First-principles data

Formula, Symmetry, Theory, Volume [Å³/atom]
Cu3NiSe4, I-42m, DFT (r2SCAN), 20